Q: What does r2SCAN+D3(BJ) give for a neutral Al vacancy (VAl) (next to 2 As and 2 P) in Al2B4PAs5 (space group Cm) (36-atom cell, μ_i = μ_i(pure element))?
A: The E_form is 1.51 eV.